r2SCAN gives a (11-20)-oriented surface of NaSm3SiS7 (P63, #173) (terminated by a half-occupied layer of Na2Si2S2 over 2 S, from the bulk band edges) (remark: 4f levels left out) a CBM depth below vacuum of 3.46 eV.
r²SCAN+rVV10 gives a (101)-oriented surface of KCdCl3 (Pnma, #62) (terminated by Cl over K, from the bulk band edges) a CBM depth below vacuum of 3.24 eV.